DFT results

HSE06 ΔSCF on r2SCAN+rVV10 geometries run on hydroxylated rutile SnO2(110), with 4.7 terminal OH and 4.7 bridging OH per nm², surface Sn atom (bonded to 5 O, and to O of the adsorbate; 1.9 Å below the adsorbate-free surface's top heavy atom) beside the adsorbed product of the step OH* + HCOOH → O2CH* + H2O, coverage 0.78 per nm² (remark: its lab check passed, but had no case like this; the product may have lower forms) finished: core-level Sn 3d5/2 binding-energy shift (relative to the substrate's own line) = 0.28 eV